Simulation summary

Nb2C in Pnma, Nb 3d core level, reference: niobium, in space group 229 by r²SCAN → binding energy E$_B$ (E$_F$ = 0) 203.11 eV, ΔBE 0.81 eV, core-level binding energy shift due to initial-state effects 0.65 eV, final-state contribution to the core-level shift 0.16 eV
La6Mg23Sb in Fm-3m, Mg 2p core level, reference: magnesium, in space group 194 by r²SCAN → binding energy E$_B$ (E$_F$ = 0) 49.01 eV, ΔBE -0.49 eV, core-level binding energy shift due to initial-state effects -0.49 eV, final-state contribution to the core-level shift 0.01 eV
Rh$_2$YGe$_2$ in I4/mmm, inner-shell 3d5/2 electrons of Y atoms by HSE → binding energy E$_B$ (E$_F$ = 0) 155.60 eV
B20 MnSi, inner-shell 2p electrons of Mn atoms, reference: ferromagnetic MnP, in space group 62 by r²SCAN → binding energy E$_B$ (E$_F$ = 0) 638.45 eV, ΔBE -0.25 eV, core-level binding energy shift due to initial-state effects -0.47 eV, final-state contribution to the core-level shift 0.22 eV
TiNiTe$_2$ in Pmna, inner-shell 3d electrons of Te atoms, reference: NiTe2, in space group 164 by r²SCAN → binding energy E$_B$ (E$_F$ = 0) 572.61 eV, ΔBE -0.01 eV, core-level binding energy shift due to initial-state effects -0.57 eV, final-state contribution to the core-level shift 0.55 eV
Co$_4$N in Pm$\bar{3}$m, inner-shell 2p electrons of Co atoms, reference: CoTe2, in space group 164 by r²SCAN → binding energy E$_B$ (E$_F$ = 0) 778.37 eV, ΔBE 0.31 eV, core-level binding energy shift due to initial-state effects 0.95 eV, final-state contribution to the core-level shift -0.65 eV
MnFe$_2$Si in Fm$\bar{3}$m, inner-shell 2p electrons of Fe atoms, reference: LaFePO, in space group 129 by r²SCAN → binding energy E$_B$ (E$_F$ = 0) 706.88 eV, ΔBE 0.08 eV, core-level binding energy shift due to initial-state effects 0.02 eV, final-state contribution to the core-level shift 0.06 eV
ε-SnCu$_3$ in Cmcm, inner-shell 3d electrons of Sn atoms, reference: white tin, in space group 141 by r²SCAN → binding energy E$_B$ (E$_F$ = 0) 485.15 eV, ΔBE 0.25 eV, core-level binding energy shift due to initial-state effects 0.08 eV, final-state contribution to the core-level shift 0.17 eV